Simulation summary

When Ca2NiAlO5 (Ima2) is calculated with r²SCAN, the bulk modulus K is 147 GPa.